Calculated properties

SnMoF6 (P-1, #2); HSE; largest unsigned sphere-projected magnetic moment among molybdenum sites 1.10 μB